PBEsol predicts that polar orthorhombic (Pca21) HfO2 with Mg on 3.12% of the cation sites and Nb on 6.25% of the cation sites (stress-free, one quasi-random Hf29Nb2MgO64 cell, uniform polarization reversal with oxygen crossing the cation planes, through Pbcm) (remark: the same calculation in r2SCAN+rVV10 missed its lab check; real films switch at far lower fields) has an ideal coercive field from the steepest point of the switching energy profile, forward of 17.3 MV/cm and a theoretical intrinsic coercivity from the steepest slope of the polarization-reversal path, backward of 17.6 MV/cm. LAK on r²SCAN geometries predicts that a Zn atom (bonded to 4 O; 2.28 Å from the defect) at interstitial H (charge +1; as a hydroxyl; nearest metals Zn at 2.3 Å, Ga at 2.4 Å, Zn at 2.8 Å, Ga at 3.0 Å and Ga at 3.1 Å) in amorphous Ga-Zn oxide (Ga:Zn = 2:1) (remark: such values missed their lab check; a learned potential made the glass; the sign means little, as η is near 1) has a C_Q(⁶⁷Zn) of -28.0 MHz. r²SCAN molecular dynamics predicts that one impact of a neutral 50 eV Ar atom on reconstructed bare β-Si3N4(0001) (incidence along the surface normal, lateral distance 0.67 Å to the N atom 0.5 Å below the top and 1.64 Å to the Si atom 0.9 Å below the top, slab temperature 0 K) (remark: not checked against measurements; one trajectory, not a mean) has a number of bonds of the slab remaining broken among retained atoms, after relaxation of 5 and a number of new bonds in the slab between the atoms that remain, after relaxing of 4. harmonic transition-state theory on r²SCAN+rVV10//rev-vdW-DF2 predicts that the reaction AlCl3I* → AlCl2I* + Cl* on Al/Cu-terminated η2-CuAl(001) (axes b < c < a) (remark: the same calculation in rev-vdW-DF2 missed its lab check on barriers) has a log10(k_1/s⁻¹), forward step, T = 200 °C of 12.3, a log10(k_1/s⁻¹), forward step, T = 300 °C of 12.3, a log10(k_1/s⁻¹), forward step, T = 400 °C of 12.3 and a common logarithm of the rate constant of the back reaction in s⁻¹ per site, at 300 °C and unit coverages of 10.2. r²SCAN+rVV10//rev-vdW-DF2 predicts that the reaction Zr(CH3O)(MeCp)* → Zr(MeCp)* + CH3O* on Si-terminated ZrSi2(021) (axes c < a < b) (remark: this method puts whole depositions too far uphill) has a reaction energy E_rxn, non-interacting separate adsorbates of -0.36 eV. r²SCAN+rVV10 predicts that o-Hf0.5Zr0.5O2 (Pca2₁, polar) (coherent with the (101) plane of the polar phase at -3% biaxial strain, in its own most stable orientation, one SQS supercell (Hf16Zr16O64)) has a mean q_B(Hf) of 2.72 e, a mean q_B(Zr) of 2.68 e and a mean q_B(O) of -1.35 e. r²SCAN predicts that a pair made of a Hf dopant on a Si site and a F dopant on an O site in α-quartz O2Si (P3_221) (spin magnetic moments of 0 and 1 μB in charge states +1 and 0, respectively, metastable in charge state 0) (remark: it has rearranged away from the named sites; one charge is never the lowest (negative U); other motions may carry the capture; one vibration describes it poorly; from an extrapolated curve; such barriers missed their lab check, and real ones can be far lower) has a non-radiative hole-capture barrier by Marcus theory, starting from charge state 0 of 1.98 eV. r²SCAN predicts that an interstitial F atom in Si3Ti5 (P6_3/mcm) (1 bar F2 atmosphere, in the absence of compound formation) (remark: not checked against measurements; beyond the dilute limit, so only a formal value) has a log10 of the fluorine solubility (atoms per host atom) at 100 °C of 52.3, a log10 of the fluorine solubility (atoms per host atom) at 400 °C of 26.9 and a log10 of the fluorine solubility (atoms per host atom) at 800 °C of 15.1. PBEsol on r²SCAN geometries predicts that substitutional Sb on the Cu site in amorphous Cu50Zr50 (sample mean, one value per site) (remark: the same calculation in r2SCAN missed its lab check; a learned potential made the glass; only 1 site gave a value; sites were chosen for an easy hop of the host's atom) has an activation energy offset from copper self-diffusion by vacancy hopping (migration energy difference minus vacancy binding energy) of -0.06 eV. r²SCAN predicts that an O atom (bonded to 3 In and 1 Zn; 3.22 Å from the defect) at an O vacancy holding one H (charge -1; as H on metal; the missing O was bonded to 4 In; nearest metals In at 2.0 Å, In at 2.2 Å, In at 2.3 Å, In at 2.4 Å and Zn at 3.3 Å) in amorphous In-Zn oxide (In:Zn = 5:1) (remark: not checked against measurements; a learned potential made the glass; it may ionize in a larger cell; metals trap two of the electrons, and in HSE06 such forms are almost never as stable as charge +1; without the cell's charged background, about 0.2 eV higher per unit of positive charge; with the core hole its sign may differ) has an initial-state chemical shift of the O 1s binding energy from its mean in the defect-free film of 0.20 eV and a ΔE_B(O 1s, initial state) with respect to the same site in the defect-free cell of 0.04 eV. detailed balance with unit sticking on rev-vdW-DF2 predicts that MoO2(acac)2 adsorbed on Mo(321) (acac: acetylacetonate) (remark: this method missed its lab check on binding energies; some starts fell apart, so it may be short-lived) has a log10 k_des (s⁻¹) at 200 °C of -55.4, a log10 k_des (s⁻¹) at 300 °C of -41.9 and a log10 k_des (s⁻¹) at 400 °C of -32.5. HSE06 on r²SCAN geometries predicts that a Zn atom (bonded to 4 O; 3.61 Å from the defect) at an O vacancy holding one H (charge -1; as H on metal; the missing O was bonded to 3 Ga; nearest metals Ga at 1.6 Å, Ga at 2.1 Å, Ga at 2.2 Å, Zn at 3.2 Å and Ga at 3.6 Å) in amorphous oxide of Ga and Zn in the atomic ratio 5:1 (remark: such values missed their lab check; a learned potential made the glass; metals trap two of the electrons) has a C_Q(⁶⁷Zn) of 15.7 MHz. LAK on r²SCAN geometries gives an O atom (bonded to 3 In; to 3 In and 1 Ga without the defect; 2.26 Å from the defect) at an O vacancy with one H 3.2 Å away (charge -1; as H on metal; the missing O was bonded to 3 In and 1 Ga; the metals nearest to the vacant site are Ga at 1.7 Å, In at 1.8 Å, In at 2.5 Å, Ga at 3.6 Å and Ga at 3.7 Å) in amorphous oxide of In and Ga in the atomic ratio 1:1 (remark: such values missed their lab check; a learned potential made the glass; metals trap two of the electrons, and in HSE06 such forms are almost never as stable as charge +1) a ¹⁷O quadrupole coupling C_Q (eQV_zz/h) of 3.57 MHz. ωB97M-V/SMD//B3LYP-D4 with no outer waters gives the aqueous conversion of [Ce(H2PO4)3(H2O)6] (tricapped trigonal prismatic, doublet, ligand bound by 3 phosphoryl O, protonated at phosphoryl O ×6) to [Ce(H2PO4)3(H2O)4] (pentagonal bipyramidal, doublet, ligand bound by 3 phosphoryl O, protonated at phosphoryl O ×6) (balanced by liquid water; ligand, in any protonation state: phosphate) (remark: not checked against measurements) a standard ΔG at 25 °C of 13.9 kJ mol⁻¹. transition-state theory on RPBE//r²SCAN+rVV10 gives the etch step *NH + HF(g) → F (on 1 Ti) + *NH-H (HF splitting its H-F bond) on TiN(111), with a full layer of NH in the places of the next N (lateral cell area of 0.93 nm²) (remark: not checked against measurements; a lower path may exist; a surface atom is also pulled from its site) a log10 of the pseudo-first-order rate constant in s⁻¹ per free site, from the gas at 1 Torr and 25 °C of -11.2, a log10 of the pseudo-first-order rate constant in s⁻¹ per free site, from the gas at 1 Torr and 250 °C of -5.3 and a log10 of the pseudo-first-order rate constant in s⁻¹ per free site, from the gas at 1 Torr and 600 °C of -2.2. r²SCAN+rVV10 predicts that the etch step (*Si)2(*SiCl)SiCl + CF3(g) → (*Si)2SiCl(CF3) + *SiCl• (CF3• breaking the Si-Si dimer bond) on Si(100)-(2×1), with one Cl on each dimer atom (1.18 nm² cell) has a Si-C distance at the transition state (a bond that the reaction forms) of 2.68 Å and a TS bond distance of the Si–Si bond cleaved in the reaction of 2.56 angstrom. rev-vdW-DF2//r²SCAN+rVV10 gives the etch step *Al + *OH + HF(g) + HF(g) → *Al-F + HF(g) + H2O(g) (HF turning OH into H2O, with a second HF as the proton's relay) on hydroxylated α-Al2O3(1-102) slab with a terminal OH density of 4.1 nm⁻² and a bridging OH density of 4.1 nm⁻² (periodic slab with a lateral area of 1.22 nm²) (remark: not checked against measurements; a higher saddle may lie on the way; a lower path may exist; the saddle covers only a later part of the step; the saddle covers only part of the step) an activation energy of the reverse reaction starting from the adsorbed products of 1.28 eV. PBEsol + harmonic transition-state theory on rescaled r²SCAN geometries and vibrations predicts that S migration by the interstitial mechanism in NbAl3 (I4/mmm) (in the fastest direction, nearly isotropic, under 1 bar each of H2S and H2, as if the solution stayed dilute and no compound formed) (remark: not checked against measurements; reaching this path from the most stable site may cost more) has a log10 permeability in atoms/(m·s) at 100 °C of -43.7, a log10 permeability in atoms/(m·s) at 400 °C of -15.4 and a log10 permeability in atoms/(m·s) at 800 °C of -1.9. a mean-field microkinetic model on optB88-vdW//rev-vdW-DF2 (worse than guessing on published processes) gives thermal ALD of TiSi2 on Si/Ti-terminated C54-TiSi2(131) (axes a < b < c) from TiCl4, then SiHCl3, then H2 (doses: 10 Pa for 2 s then 100 Pa for 10 s then 100 Pa for 10 s, with 5 s purges) (remark: this model missed its lab check; some by-products' volatility is assumed; no growth of TiSi2; that may be false, as this functional puts deposition too far uphill) a net Si gain per ALD cycle at a substrate temperature of 100 °C of -0.020 atoms/nm², a net Ti gain per ALD cycle at a substrate temperature of 100 °C of 0.00 atoms/nm², a net Si gain per ALD cycle at a substrate temperature of 200 °C of 0.00 atoms/nm² and a net Ti gain per ALD cycle at a substrate temperature of 200 °C of 0.00 atoms/nm². ωB97X-D3(BJ) predicts that the abstraction Nb(CH3)3Cl2(g) + CH3(g) → Nb(CH3)3Cl(g) + CH3Cl(g) has a reacting Nb-Cl bond length in reactant 1 of 2.32 angstrom, a Nb-Cl Mayer BO (reacting bond, reactant 1) of 1.15 and a Hirshfeld stockholder charge of the first reactant's niobium atom of 0.79 e. DD-r²SCAN gives a Sc dopant on a Ce site in ceria (CeO2) (M_tot = 1 μ_B at q = 0, M_tot = 0 μ_B at q = -1) (remark: such values missed their lab check) an effective phonon frequency ħΩ for charge state 0 in the 0/-1 configuration coordinate diagram of 31 meV, a Franck–Condon shift d_FC in charge state -1, from the geometry of charge state 0 of 1.44 eV, a Huang-Rhys parameter for charge state -1, from the relaxed geometry of charge state 0 of 39, an effective phonon frequency ħΩ for charge state -1 in the 0/-1 configuration coordinate diagram of 34 meV and a PL band width W(0 K) for electron capture by the 0 state of 0.57 eV. HISS predicts that an N vacancy with added 2 F near the interface of SiO2 on GaN(1-100) (0.5 Å into the GaN from interface 1) (remark: one site in one model; a metastable level in HSE06; its depth differs with its charge; the same calculation in HSE06 missed its lab check) has a Fermi level position above the GaN VBM where the stable charge state changes between 0 and -1 of 2.82 eV. rev-vdW-DF2 gives an ordered monolayer of the phosphonic acid C6H2F5O3P (R-PO(OH)2 → RPO3H* + ½ H2, R = pentafluorophenyl) on bare W(110) substrate (2.83 molecules per square nanometre, with 1 in the computational cell) (remark: this kind of calculation missed its lab check; such tilts were far too large) an inclination of the molecular tails to the surface normal of 4 deg. HSE06 predicts that a pair made of a Ti dopant on a Hf site and an Al dopant on a Zr site in ordered Hf0.5Zr0.5O2 (Pc) (polar orthorhombic phase, Hf and Zr in alternate (001) planes, charge -2, spin 1/2, about C1 symmetry, nucleus: O with 1 Al at 1.91 Å, 1 Hf at 2.06 Å and 1 Zr at 2.18 Å, 2.79 Å from the atom with the most spin) has a ¹⁷O isotropic hyperfine coupling constant of -3.02 MHz, a ¹⁷O anisotropic hfi parameter (A∥ − a)/2 of -0.84 MHz, a ¹⁷O nuclear quadrupole coupling e²Qq/h of -1.82 MHz, a quadrupolar asymmetry parameter η_Q of 0.09, a Voronoi atomic spin population ρ of 0.005 electrons and an integrated p spin density inside the atomic PAW sphere of 0.002 electrons.